Computed values

Q: What does HLE17 give for Ga2STe2 (Imm2) (+0.75% biaxial strain in the (100) plane)?
A: The m$_{e}$* is 0.25 m₀.

Q: What does PBEsol give for orthorhombic calcium tetraborate (Cmcm)?
A: The density is 3.274 g cm⁻³, the average nearest-neighbor distance is 1.523 Å, the unit-cell edge length a is 11.03 Å, the unit cell dimension b is 6.905 Å, the lattice constant c is 5.205 Å and the mean Ca-site bond distance (CN = 5) is 2.284 Å.

Q: What does r2SCAN give for orthorhombic CaLaIrZn (Amm2)?
A: The average volume per atom is 24.6 Å³/atom.

Q: What does HSE06+D3 give for tetragonal CClAs (I4mm)?
A: The theoretical lowest direct band-gap energy E$_{dir}$ is 4.232 eV, the elastic stiffness coefficient c$_{11}$ is 2.51 GPa, the elastic stiffness coefficient c$_{12}$ is 3.50 GPa, the elastic stiffness coefficient c$_{13}$ is 1.99 GPa, the elastic stiffness coefficient c$_{33}$ is 4.55 GPa and the elastic stiffness coefficient c$_{44}$ is -0.88 GPa.

Q: What does LAK give for Al4NP2Sb (Amm2) (+4.5% shear strain between [010] and [001])?
A: The electronic density of states near the Fermi level (within about 0.2 eV) is 0.114 states/eV per atom.

Task: estimate the MACE-MPA-0 (machine-learned potential) result for trigonal RbLiIrCl$_{6}$ (P312) (remark: without LO-TO splitting).
Answer: highest-frequency Γ mode without LO–TO splitting 321 1/cm

Task: estimate the r2SCAN result for Y4PdPtN4 (Cmmm) (on the lattice of La4PdPtN4).
Answer: electronic density of states near the Fermi level (within about 0.2 eV) 0.037 states/eV per atom

Q: What does evGW@r2SCAN give for tetragonal Y$_{2}$TeO$_{6}$ (I-42m)?
A: The theoretical VBM–CBM gap is 5.66 eV.

Q: What does SOGGA give for hexagonal BaPdAs (P-6m2)?
A: The average Fermi velocity is 4.361 10⁵ m/s.

Task: estimate the PET-OMat-S (machine-learned potential) result for cubic CoPd (Pm-3m).
Answer: average volume per atom 13.4 Å³/atom

Q: What does LDA give for monoclinic Y$_{6}$ScInN$_{8}$ (P2/m)?
A: The theoretical lowest direct band-gap energy E$_{dir}$ is 0.433 eV.

Task: estimate the r2SCAN result for trigonal Sn$_{5}$Pb$_{4}$Si$_{3}$ (P3m1) (on the lattice of Sn5Ge4Si3).
Answer: average nearest-neighbor distance 2.551 Å and mean Pb-site bond distance (CN = 4) 2.636 Å

Q: What does LDA give for Cu2Au3Ge (Cmmm)?
A: The average volume per atom is 14.9 Å³/atom.

Q: What does non-SCC DFTB+LJ (tight binding) give for rhombohedral Mo$_{3}$S$_{4}$ (R-3) (+3% shear strain between [11-20] and [0001]) (remark: doubtful: it relaxed to a cell whose proportions differ from the given one's by over 8%)?
A: The ΔE vs. the undeformed cell is 5.656 meV/atom and the shearing stress is 2.810 GPa.

Task: estimate the LDA result for Ba4YAsO8 (Cmmm) (remark: doubtful: it includes the strain energy of another functional's geometry).
Answer: formation energy per atom -2.92 eV atom⁻¹

Q: What does M06-SX give for tetragonal Ba$_{2}$UCrO$_{6}$ (P4/mmm) (P4/mmm order with 33% unlike pairs)?
A: The theoretical VBM–CBM gap is 3.47 eV.

Q: What does WC give for tetragonal AgAu$_{2}$InSb$_{2}$ (P-4m2)?
A: The lowest Γ-point phonon frequency excluding acoustic modes (imaginary reported as negative) is 25.30 1/cm.

Q: What does r2SCAN give for tetragonal Sr$_{4}$Li$_{3}$AgTe$_{4}$F$_{4}$ (I-42m) (-2% uniaxial strain along [110])?
A: The theoretical lowest direct band-gap energy E$_{dir}$ is 2.861 eV.

Task: estimate the LDA result for Mg4ZrTaFe2Rh8 (I4/mmm).
Answer: magnetic moment per atom 0.53 Bohr magnetons per atom

Task: estimate the HSE06+D3(BJ) result for orthorhombic CH$_{3}$Cl$_{3}$Sn (Pnma) (+3.6% shear strain between [001] and [010]).
Answer: theoretical lowest direct band-gap energy E$_{dir}$ 5.115 eV and directionally averaged hole effective mass (harmonic mean) 1.345 m₀

Task: estimate the PBEsol result for monoclinic NbWGe$_{2}$Si$_{2}$ (C2/m) (at 2.5 GPa).
Answer: average volume per atom 14.4 Å³/atom

Q: What does r2SCAN give for rhombohedral Ti$_{3}$V$_{3}$MoCo (R-3)?
A: The electronic density of states near the Fermi level (within about 0.4 eV) is 1.091 states/eV per atom.

Q: What does AM05 give for tetragonal WRuCu (I4mm) (on the lattice of NbRuCu)?
A: The magnetic moment per atom is 0.07 Bohr magnetons per atom.

Task: estimate the HSE06 result for monoclinic C$_{8}$H$_{32}$B$_{6}$CrO$_{2}$ (P2$_{1}$/c) (at 3 GPa) (remark: not the ground state; doubtful: the run may have ended in a false, metastable or unconverged electronic or spin state).
Answer: magnetic moment per atom 0.04 Bohr magnetons per atom